Calculated properties

Within DFT (r2SCAN), MgRhIrO6 (space group P-31c) is found to have an energy of formation of -1.22 eV per atom.

HfTi2Ni3PdAs4 (space group Pm) was studied in DFT (r2SCAN), where its plasma frequency equals 0.85 eV, its rms Fermi velocity equals 1.67 ×10⁵ m/s, its resistivity times mean free path equals 124 ×10⁻¹⁶ Ω m², its lowest plasma frequency equals 0.60 eV, its highest plasma frequency equals 1.06 eV and its resistivity times mean free path along best axis equals 83.3 ×10⁻¹⁶ Ω m².

Th6RuSn2 (space group P-62m) was studied in DFT (r2SCAN), where its permittivity at 633 nm (ε1) equals -12 and its permittivity at 633 nm (ε2) equals 22.

Ba3Ce2ThBi6 (space group C2/m) was studied in hybrid DFT (HSE06), where its theoretical band gap equals 0.00 eV.

Within r2SCAN+U, Fr4CdNi3F12 (space group R-3m) is found to have a net moment of 0.00 μB per atom.

ScIr6Al5 (space group Immm) was studied in DFT (r2SCAN), where its elastic constant (C44) equals 134 GPa, its elastic constant (C55) equals 108 GPa and its elastic constant (C66) equals 134 GPa.

Within DFT (r2SCAN), Ca2LaZn2 (space group P4/mbm) is found to have a colour CIELAB (L*) of 83, a colour CIELAB (a*) of -3, a colour CIELAB (b*) of 9 and a colour CIELAB (C*) of 10.

Ti11Ni4 (space group P42/mnm) was studied in DFT (r2SCAN), where its states at the Fermi level per eV per atom of its element (Ti 3d) equals 0.91 and its states at the Fermi level per eV per atom of its element (Ni 3d) equals 0.34.

Within hybrid DFT (HSE06), ordered AgTe0.5Se0.5 (space group P1) is found to have a theoretical band gap of 0.00 eV.

Li4Ca3Sn2N6 (space group C2/m) was studied in DFT (r2SCAN), where its electron mass (at 10° from [10−1]) equals 0.24 m_e, its electron mass (along b) equals 0.28 m_e and its electron mass (at 7° from [101]) equals 0.42 m_e.

Within DFT (r2SCAN), MgCoSn4 (space group I4/mcm) is found to have a states at the Fermi level of 0.29 per eV per atom.

Within r2SCAN+rVV10, CsNaMoS4 (space group P21/m) is found to have a mean electron mass of 1.40 electron masses.

Within DFT (r2SCAN), ordered Rh2As0.5P0.5 (space group P4/mmm) is found to have a unscreened plasma energy of free electrons of 6.47 eV, a least unscreened plasma energy over polarisations of 6.37 eV, a lowest plasmon of 21.64 eV, a sunlight absorbed by an opaque piece of 41 %, a daylight through a 10 nm film of 27 % and a width of hyperbolic range of 0.00 eV.

Within hybrid DFT (HSE06), Ag2CoBr4 (space group I-42m) is found to have a theoretical least direct gap of 3.17 eV.

Within DFT (r2SCAN), MnNi3 (space group P63/mmc) is found to have a plasma frequency of 5.38 eV, a rms Fermi velocity of 4.37 ×10⁵ m/s, a resistivity times mean free path of 9.33 ×10⁻¹⁶ Ω m², a lowest plasma frequency of 5.33 eV, a highest plasma frequency of 5.48 eV and a resistivity times mean free path along best axis of 8.12 ×10⁻¹⁶ Ω m².

MnSO3·3H2O (space group P212121) was studied in r2SCAN+U+rVV10, where its bulk over shear modulus equals 2.22, its longitudinal sound speed equals 5.57 km/s, its transverse sound speed equals 2.95 km/s, its mean sound speed equals 3.30 km/s, its Debye temperature equals 471 K and its minimum lattice thermal conductivity equals 1.5 W/(m K).

Within DFT (r2SCAN), Cs3RbAg2F9 (space group P-3m1) is found to have a largest spin moment within a sphere of 0.63 μB.

Ca2Ag3Al5 (space group Ibam) was studied in DFT (r2SCAN), where its energy of formation equals -0.27 eV per atom.

Within DFT (r2SCAN), CoTi2S4 (space group Fd-3m) is found to have a reflectance (450 nm) of 31 %, a reflectance (550 nm) of 28 %, a reflectance (633 nm) of 29 % and a reflectance (650 nm) of 29 %.

La2Ni3GaSi4 (space group P-4m2) was studied in DFT (r2SCAN), where its elastic constant (C11) equals 213 GPa, its elastic constant (C12) equals 61.7 GPa, its elastic constant (C13) equals 93.5 GPa, its elastic constant (C33) equals 188 GPa, its elastic constant (C44) equals 86.7 GPa and its elastic constant (C66) equals 56.0 GPa.

Within DFT (r2SCAN), AgCrHfS4 (space group P2/m) is found to have a theoretical least direct gap slope with log volume of 3.72 eV, a log moment slope with log volume of 0.18 and a hydrostatic bulk modulus of 56.4 GPa.

Within DFT (r2SCAN), K2TlCdF5 (space group Immm) is found to have an energy of formation of -2.53 eV per atom.

Within DFT (r2SCAN), Ba3Mg7Ge4 (space group C2/m) is found to have a shear modulus of 28.1 GPa, a Young's modulus of 68.1 GPa, a Poisson ratio of 0.21, a density of 3.96 g/cm³, a hydrostatic bulk modulus of 38.2 GPa and a universal anisotropy index of 0.97.

Ca5MgIn6 (space group Immm) was studied in DFT (r2SCAN), where its mean Bader basin volume (Ca) equals 15.6 Å³, its mean Bader basin volume (Mg) equals 8.4 Å³ and its mean Bader basin volume (In) equals 40.2 Å³.

La11Ni4Zn9 (space group Cmmm) was studied in DFT (r2SCAN), where its magnetisation equals 0.012 T and its spin polarisation at Fermi level equals 4 %.

The 237Np Mössbauer spectrum of NaNpPo2 (space group R-3m) was studied in r2SCAN+rVV10, where its isomer shift against NpAl2 (Np) equals 25 mm/s.

Y2RuCu3Ga4 (space group P-4m2) was studied in DFT (r2SCAN) (remark: metallic, and in good metals electrons carry most of the heat), where its bulk over shear modulus equals 2.26, its longitudinal sound speed equals 4.97 km/s, its transverse sound speed equals 2.62 km/s, its mean sound speed equals 2.93 km/s, its Debye temperature equals 340 K and its minimum lattice thermal conductivity equals 0.86 W/(m K).

Within DFT (r2SCAN), Zr2B (space group R3m) is found to have an interband ε2 (3 eV) of 13 and an interband ε2 (5 eV) of 8.8.

Within DFT (r2SCAN), V4MoRu (space group P4/mmm) is found to have an interband ε2 (3 eV) of 27 and an interband ε2 (5 eV) of 12.

Within DFT (r2SCAN), Mg4NiIn (space group Immm) is found to have an elastic constant (C11) of 102 GPa, an elastic constant (C12) of 27.8 GPa, an elastic constant (C13) of 13.8 GPa, an elastic constant (C22) of 77.8 GPa, an elastic constant (C23) of 39.0 GPa and an elastic constant (C33) of 97.1 GPa.

CsKCu2I4 (space group I222) was studied in r2SCAN+rVV10, where its electrons per atom (filled shells, Cs 5p) equals 6.0, its band centre from the valence band top (filled shells, Cs 5p) equals -7.89 eV, its electrons per atom (filled shells, K 3p) equals 6.0, its band centre from the valence band top (filled shells, K 3p) equals -13.71 eV, its electrons per atom (filled shells, Cu 3d) equals 9.8 and its band centre from the valence band top (filled shells, Cu 3d) equals -1.05 eV.

Sr2(SO3)(SO4) (space group Cm) was studied in DFT (r2SCAN), where its mean Bader charge (Sr) equals 1.71 e, its mean Bader charge (S) equals 3.34 e and its mean Bader charge (O) equals -1.44 e.